Calculated properties

formula  symmetry  method  remark  result
ZrCoRhSn  F-43m  DFT-r2SCAN  -  states at Fermi level with spin-orbit coupling 0.16 per eV per atom
BiTiS₂  R3̄m  DFT-r2SCAN  metallic, and in good metals electrons carry most of the heat  bulk over shear modulus 3.01; longitudinal sound speed 4.17 km/s; transverse sound speed 2.00 km/s; mean sound speed 2.25 km/s; Debye temperature 239 K; minimum lattice thermal conductivity 0.58 W/(m K)
AuRhF6  R-3  DFT-r2SCAN  -  mean Bader basin volume (Au) 15.9 Å³; mean Bader basin volume (Rh) 11.1 Å³; mean Bader basin volume (F) 12.8 Å³
Mg₂Cu₃Si  P6₃/mmc  DFT-r2SCAN  -  unscreened plasma energy of free electrons 5.42 eV; least unscreened plasma energy over polarisations 4.61 eV; lowest plasmon 16.07 eV; sunlight absorbed by an opaque piece 38 %; daylight through a 10 nm film 15 %; width of hyperbolic range 0.00 eV
MnSnF₄  P1̄  r2SCAN+U  -  electrons per atom (filled shells, F 2p) 5.7; band centre from the valence band top (filled shells, F 2p) -4.49 eV
Ag₆InSb  P6̄m2  DFT-r2SCAN  -  states at the Fermi level 0.24 per eV per atom
Y2FeNi3P4  P-4m2  DFT-r2SCAN  -  bulk modulus 141 GPa
PuTeBr  Cmcm  r2SCAN+rVV10 shifted to the HSE06 gap  -  refractive index at long wavelengths 2.34; electronic permittivity 5.47; refractive index at 589 nm 2.54; birefringence at long wavelengths 0.285; birefringence at 589 nm 0.419; onset of direct absorption at 1 per μm 2.36 eV
Pt4Ag  R-3m  DFT-r2SCAN  -  interband ε2 (3 eV) 11; interband ε2 (5 eV) 4.6
FeCuP  P4/nmm  DFT-r2SCAN  -  interband ε2 (3 eV) 13; interband ε2 (5 eV) 8.0
NiCoGeO₄  Imma  r2SCAN+U shifted to the HSE06 gap  -  onset of direct absorption at 1 per μm 4.25 eV; computed onset above band gap 0.97 eV; onset of direct absorption at 10 per μm 4.79 eV; direct absorption at 589 nm 0.00 per μm; efficiency of an ideal solar cell 0.5 μm thick by direct absorption 0.1 %
NaLaZnTe3  Cmcm  r2SCAN+rVV10  -  field gradient Vzz (Na) 0.34 ×10²¹ V/m²; field gradient's asymmetry (Na) 0.86; quadrupole coupling size (Na) 0.853 MHz; highest NQR line (Na) 0.477 MHz; field gradient Vzz (La) 5.72 ×10²¹ V/m²; field gradient's asymmetry (La) 0.12
TiPd6Ag  P4/mmm  DFT-r2SCAN  -  nearest neighbours (Ti–Pd) 2.72 Å; nearest neighbours (Pd–Pd) 2.73 Å; nearest neighbours (Pd–Ag) 2.80 Å
BaTl₃  Cmcm  DFT-r2SCAN  -  volume 33.0 Å³ per atom
BaFe₂AsP  I4mm  DFT-r2SCAN  -  plasma frequency 1.05 eV; rms Fermi velocity 2.87 ×10⁵ m/s; resistivity times mean free path 133 ×10⁻¹⁶ Ω m²; lowest plasma frequency 1.04 eV; highest plasma frequency 1.07 eV; resistivity times mean free path along best axis 124 ×10⁻¹⁶ Ω m²
Ba₂TeO₅  C2  r2SCAN shifted to the HSE06 gap  -  refractive index at long wavelengths 1.74; electronic permittivity 3.02; refractive index at 589 nm 1.76; birefringence at long wavelengths 0.064; birefringence at 589 nm 0.070; Abbe number 39